Calculated properties

W(110) slab with a p(2×1) array of O adatoms in threefold-coordinated hollows (½ monolayer), surface W atom (bonded to 2 O and 10 W, and to O of the adsorbate; 1.1 Å below the adsorbate-free surface's top heavy atom) beside reacted HCOOH (split into CH2O (on W) and O (on W)), areal coverage of 0.88 per square nanometer
functional: r2SCAN+rVV10
remark: other products may be lower
shortest W–O bond: 2.04 Å
distance from W to its farthest bonded O neighbor: 2.07 Å
smallest bonded W–W distance: 2.66 Å
d_max(W–W): 3.19 Å
substrate–adsorbate bond distance d(W–O): 2.08 Å